Calculated properties

r2SCAN+rVV10 run on C2/m As2Te3(100) on Pm-3m KMgF3(100) finished: ideal work of separation = 0.18 J/m2, shortest interatomic distance across the interface = 3.14 Å, interfacial dipole = -0.26 eV